Cs2PdPt2S4 (Fmmm) by r2SCAN+rVV10 -> formation energy -0.89 eV per atom